Computed values

[r²SCAN+SOC] monoclinic Mo3TaGe7Si (#6), Mo-site W (next to 9 Ge), 1 in 6: DOS within ~0.4 eV of E_F = 0.217 states/eV per atom
[optB86b-vdW] trigonal Al8Cu2MoW (#149), Al-site In (next to 6 Al, 3 Cu and 3 W), 1 in 24: DOS within ~0.4 eV of E_F = 0.575 states/eV per atom
[r2SCAN meta-GGA] rhombohedral Zn4SiGe3O12 (#146): direction-averaged hole mass m_h (harmonic mean) = 2.374 mₑ, enthalpy of mixing ΔH_mix from the R3c end members ZnGeO3 and ZnSiO3 = 5.633 meV atom⁻¹
[r²SCAN+rVV10] rhombohedral ZrInTlBr6 (#146): atomic volume = 32 Å^3/atom
[MACE-MPA-0 (machine-learned potential)] hexagonal BiIn2Ni6Sb (#187), neutral vacancy on the Ni sublattice (next to 2 In, 6 Ni and 3 Sb), 30-atom cell, from the pure elements: formation energy E_f = 0.2 eV
[r2SCAN meta-GGA] cubic HgMnRb2Cl6 (1 0 0) surface (#225), 14.4 Å film (remark: not the ground state): ionization potential = 5.9 eV
[vdW-DF-C09] Fe6MgGe4, (0001)-oriented film, about 13 Å thick (on the ordered crystal's own axes): workfunction = 4.7 eV
[r2SCAN meta-GGA] orthorhombic potassium hydrosulfide (KHS) (#63), (1 0 0) face, 4.6 Å film: surface energy γ = 0.2 J m⁻²
[PET-MAD-S 1.6 (machine-learned potential)] orthorhombic iridium monoboride (IrB) (#62), (1 0 0) face, 11.5 Å film: surface energy γ = 1.1 J m⁻²
[HSE06 hybrid DFT] Cd2ZnSe3 (P31m), Te substituting for Se (next to 3 Cd and 1 Zn), 1 in 18 (remark: doubtful: it includes the strain energy of another functional's geometry): substitution energy E_sub = 0.6 eV
[DFT (PBEsol)] cubic SnCd6O8 (#225), neutral O interstitial, 30-atom cell, from the pure elements: formation energy E_f = 1.4 eV
[DFT (PBEsol)] InGa3N2As2 (Pm), neutral In-on-As antisite (next to 3 Ga and 1 In), 32-atom cell, from the pure elements: formation energy E_f = 1.8 eV
[DFT-LDA] orthorhombic In4ZnCa (1 1 0) surface (#63), 13.0 Å film (remark: doubtful: it includes the strain energy of another functional's geometry): surface energy γ = 0.8 J m⁻²
[HISS+SOC] ZnRhY, (10-10)-oriented film, about 12 Å thick (on the ordered crystal's own axes): workfunction = 3.1 eV
[DFT-LDA] ZrTiCu2Si4 (P4mm): DOS within ~0.4 eV of E_F = 0.407 states/eV per atom
[DFT (PBEsol)] IrNi5 (Amm2), (010) surface, 5.1 Å film: net magnetization = 0.7 μ_B/atom
[r2SCAN meta-GGA] VHf2NbC4 (P-1), B substituting for C (next to 3 Hf, 1 Nb and 2 V), 1 in 16: lattice parameter a = 3.178 Å, b = 5.494 Å, length of lattice vector c = 5.505 Å, average of the 6 shortest interatomic distances from the doping site = 2.273 Å, ΔV_atom/V_atom = 0.560 %
[MS-B86bl] HoCu2Si2 (I4/mmm), neutral Ho vacancy, 25-atom cell, from the pure elements (remark: doubtful: it includes the strain energy of another functional's geometry): formation energy E_f = 3.7 eV
[DFT (PBEsol)] Cu3Zn (P63/mmc), Al substituting for Zn, 1 in 6 (remark: doubtful): DOS within ~0.4 eV of E_F = 0.270 states/eV per atom
[r2SCAN meta-GGA] tetragonal NiCo2W (1 0 0) surface (#139), 5.4 Å film: surface energy γ = 3.4 J m⁻²
[Stillinger-Weber (force field)] CdZnS2 (Pmc21), (010) surface, 20.6 Å film: surface energy γ = 0.8 J m⁻²
[r²SCAN+rVV10] monoclinic Pt4S3Se4Te (#8), neutral vacancy on the Se sublattice (site 1 of 4), 24-atom cell: calculated gap between the highest occupied and lowest unoccupied levels = 0.000 eV
[r2SCAN meta-GGA] orthorhombic Al5Ni2Co2Ru (0 1 0) surface (#38), 4.0 Å film (remark: doubtful): workfunction = 4.7 eV
[PET-OMat-S (machine-learned potential)] rhombohedral YNaSSe (#160), Se-site P, 1 in 7: substitution energy E_sub = 2.5 eV
[r2SCAN meta-GGA] trigonal SnCd2S2Se (11-20) surface (#156), 7.9 Å film: ionization potential = 4.8 eV
[r²SCAN+D3(BJ)-ATM] tetragonal Y2Mg3 (1 1 0) surface (#123), 7.9 Å film: DOS within ~0.2 eV of E_F = 1.000 states/eV per atom
[PBEsol+SOC] M'-type gadolinium tantalate, Gd-site Ti, 1 in 4 (remark: doubtful): net spin magnetisation per cell = 21.86 μB, maximum spin magnetic moment on a single atom = 6.740 μB, max. abs. orbital moment on a single atom = 0.045 μB
[r²SCAN+SOC] hexagonal AlPtTh (10-10) surface (#189), 18.7 Å film: workfunction = 3.0 eV
[r2SCAN meta-GGA] tetragonal Ga3Co4Fe (#123), Fe-site Os, 1 in 4: DOS within ~0.4 eV of E_F = 0.411 states/eV per atom, electron spin polarization in an energy window around E_F = 16.29 %, maximum spin magnetic moment on a single atom = 3.133 μB
[r²SCAN+D3(BJ)] monoclinic Sn2VS4Se2 (#12): atomic volume = 23 Å^3/atom
[rev-vdW-DF2] monoclinic zirconium triselenide (ZrSe3) (#11), Zr-site Ru, 1 in 8 (remark: doubtful: it includes the strain energy of another functional's geometry): substitution energy E_sub = 4.8 eV
[DFT (PBEsol)] monoclinic CdK2SbH (1 0 0) surface (#11), 14.1 Å film: ionization potential = 2.0 eV